{"compound": "hydroxylated m-ZrO2(-111) slab with 4.5 bridge-bonded OH per nm² of surface", "system": "C atom (in C7H11NZr; bonded to 3 H and N; one of 2 alike) of the adsorbed product of the step O-H* + O-Zr(C5H5)(NMe2)2* → (O)2Zr(C5H5)(NMe2)* + HNMe2 (earlier: ZrCp(NMe2)3 binds at O-H and loses NMe2 as HNMe2), surface concentration Γ = 0.75 nm⁻²", "method": "HSE06 ΔSCF on r2SCAN+rVV10 geometries", "remark": "not checked against measurements; the product may have lower forms", "core-level C 1s binding-energy shift (relative to C bonded to 3 H and N in gaseous ZrCp(NMe2)3) [eV]": -0.87}
{"compound": "pristine MgO(100)", "system": "C atom (in C4F5; bonded to 2 C and F; C-C 1.33 to 1.40 Å, C-F 1.44 Å) of reacted hexafluorobutadiene (split into C4F5 (on Mg and O) and F (on Mg)), surface concentration Γ = 0.71 nm⁻²", "method": "r2SCAN ΔSCF on r2SCAN+rVV10 geometries", "remark": "not checked against measurements; other products may be lower", "core-level C 1s binding-energy shift (relative to C bonded to 2 C and F in gaseous C4F6) [eV]": -2.35, "initial-state part of the C 1s shift (relative to C bonded to 2 C and F in gaseous C4F6) [eV]": -1.21, "final-state (screening) part of the C 1s shift (relative to C bonded to 2 C and F in gaseous C4F6) [eV]": -1.14}
{"compound": "α-cristobalite SiO2(101) with 4.9 single silanols per nm²", "system": "C atom (in a molecule with no bond to the surface; bonded to 3 C and Ru; one of 3 alike) of intact adsorbed (2,4-dimethylpentadienyl)(ethylcyclopentadienyl)ruthenium, coverage 0.61 per nm²", "method": "r2SCAN ΔSCF on r2SCAN+rVV10 geometries", "remark": "not checked against measurements", "core-level C 1s binding-energy shift (relative to C bonded to 3 C and Ru in gaseous Ru(EtCp)(dmpd), a mean over 3 such atoms) [eV]": 0.24, "initial-state part of the C 1s shift (relative to C bonded to 3 C and Ru in gaseous Ru(EtCp)(dmpd), a mean over 3 such atoms) [eV]": 0.81, "final-state (screening) part of the C 1s shift (relative to C bonded to 3 C and Ru in gaseous Ru(EtCp)(dmpd), a mean over 3 such atoms) [eV]": -0.57}
{"compound": "HfO2(-111) (monoclinic, hydroxylated, 2.3 terminal OH nm⁻² + 2.3 bridging OH nm⁻²)", "system": "C atom (in C8H20N2OTa; bonded to 3 H and C; C-C 1.52 Å; one of 2 alike) of the adsorbed product of the step O-Ta(NtBu)(NEt2)2* + H2O → O-Ta(NtBu)(NEt2)(OH)* + HNEt2 (earlier: Ta(NtBu)(NEt2)3 binds at O-H and loses NEt2 as HNEt2), surface concentration Γ = 0.76 nm⁻²", "method": "HSE06 ΔSCF on r2SCAN+rVV10 geometries", "remark": "not checked against measurements; the product may have lower forms", "core-level C 1s binding-energy shift (relative to C bonded to 3 H and C in gaseous Ta(NtBu)(NEt2)3, C-C 1.53 Å) [eV]": 0.55}